Simulation summary

[r²SCAN] TiSi2O6 (space group C2/c): calculated least direct gap slope with log volume = -1.95 eV, hydrostatic bulk modulus = 114 GPa